DFT results

We ran r2SCAN+SOC on the La₃ZnIn₂(110) surface (space group No. 123) (10.6 Å film) and found that its WF is 2.94 eV.
When the (110) surface of Ti3Fe2Pd (space group P4/mmm) (10.1 Å film) is calculated with GGA-PBEsol, the WF is 4.37 eV.
When the (11-20) surface of SrZn2In (space group R3m) (8.8 Å film) is calculated with vdW-DF3-opt1, the WF is 3.67 eV.
We ran WC on the TaRhNiCu(100) surface (space group No. 119) (3.8 Å film) (remark: doubtful) and found that its WF is 4.63 eV.
We ran GGA-PBEsol on the Ti₅MoC₆(010) surface (space group No. 12) (9.1 Å film) and found that its WF is 3.73 eV.
We ran HISS on the Hf₂RhAu₃(110) surface (space group No. 99) (9.8 Å film) and found that its WF is 4.70 eV.
We ran SOGGA on a thin film exposing the (001) face of NbNi₃ (about 14 Å thick) and found that its WF is 4.24 eV.
We ran GGA-PBEsol on the (100) surface of SrAuBi2 (space group P4/nmm) (7.1 Å film) and found that its WF is 3.46 eV.
When the (110) surface of NbAu2Ag (space group P4/mmm) (6.1 Å film) is calculated with r²SCAN, the WF is 4.55 eV.
When a (100) film of Sc2AlN3 (about 11 Å thick ({211} on the underlying cubic axes), with Ga for the outermost Sc) is calculated with r²SCAN, the WF is 4.74 eV.
When the Pt₂Ni(001) surface (space group No. 141) (5.7 Å film) is calculated with r2SCAN+rVV10, the WF is 5.42 eV.
When the Fe₄Pt₃Pd₂(001) surface (space group No. 12) (7.7 Å film) is calculated with r²SCAN, the WF is 4.78 eV.
We ran optB86b-vdW on the (001) facet of MgB₄ (magnesium tetraboride) (space group No. 62) (11.1 Å film) and found that its WF is 3.89 eV.
We ran r2SCAN+D3(BJ) on a two-dimensional crystal of PdSnSe₃ (space group No. 11) (1 layer) and found that its WF is 5.23 eV.
We ran r²SCAN on a thin film exposing the (001) face of Co₂PtNi₂ (about 8 Å thick ({110} on the underlying tetragonal axes)) and found that its WF is 4.19 eV.
We ran r2SCAN+SOC on the ZrTiN(001) surface (space group No. 12) (4.9 Å film) and found that its WF is 3.84 eV.
When a (110) film of Pd5Sn (about 9 Å thick ({111} on the underlying cubic axes)) is calculated with HSEsol, the WF is 5.05 eV.
We ran r²SCAN on the Y₃Pd₂(100) surface (space group No. 127) (7.7 Å film) and found that its WF is 3.22 eV.
When the Rh₂Pd(100) surface (space group No. 139) (5.4 Å film) is calculated with BLYP, the WF is 4.55 eV.
When the ScRu₃Sn₂(10-10) surface (space group No. 164) (3.9 Å film) is calculated with HSE, the WF is 3.14 eV.
When the (100) surface of Mg2LaPt2 (space group I4/mmm) (4.1 Å film) is calculated with r²SCAN, the WF is 3.41 eV.
We ran GGA-PBEsol on the (110) surface of VPt3Zn2 (space group P4/mmm) (7.8 Å film) and found that its WF is 4.92 eV.
We ran GGA-PBEsol on the Sc₂Cu₂Zn(100) surface (space group No. 127) (7.0 Å film) and found that its WF is 3.54 eV.
When the (311) facet of USi₃ (uranium trisilicide) (space group No. 221) (12.0 Å film) is calculated with r²SCAN, the WF is 3.99 eV.
When the Sc₂RhZn(110) surface (space group No. 225) (6.9 Å film) is calculated with r2SCAN+rVV10, the WF is 3.75 eV.
When a thin film exposing the (001) face of Y₆Ru₅Ag (about 7 Å thick ({110} on the underlying cubic axes), with Os for the outermost Ru) is calculated with LDA, the WF is 3.60 eV.
When the Mg₂AuAg(110) surface (space group No. 225) (6.9 Å film) is calculated with TM, the WF is 4.04 eV.
We ran v2-sregTM on a thin film exposing the (0001) face of Mn₃Co (about 8 Å thick, with Ir for the outermost Co) and found that its WF is 5.26 eV.
When the BaIr₄Ge₆(001) surface (space group No. 121) (9.0 Å film) is calculated with r2SCAN-L, the WF is 3.97 eV.
We ran r²SCAN on the NbSi(001) surface (space group No. 198) (10.0 Å film) and found that its WF is 3.98 eV.
When N substituting for S (site 8 of 9) in a sheet of W2Mo3S9Se (11.1% N) is calculated with r2SCAN+D3(BJ)-ATM (remark: doubtful), the WF is 5.87 eV.
When the (11-20) facet of Hf₂InC (hafnium indium carbide) (space group No. 160) (9.8 Å film) is calculated with HSE12s, the WF is 3.38 eV.